Calculated properties

According to r²SCAN, orthorhombic HfInTiZn2 (space group Amm2) has a states at the Fermi level per eV per atom of its element (Hf 5d) of 0.75, a states at the Fermi level per eV per atom of its element (Ti 3d) of 1.13, a states at the Fermi level per eV per atom of its element (Zn 3d) of 0.016, a states at the Fermi level per eV per atom of its element (In 5s) of 0.010 and a states at the Fermi level per eV per atom of its element (In 5p) of 0.15.
At the r²SCAN level, monoclinic AsP2Sc6Se3 (space group C2/m) shows a colour CIELAB (L*) of 60, a colour CIELAB (a*) of -1, a colour CIELAB (b*) of -6 and a colour CIELAB (C*) of 6.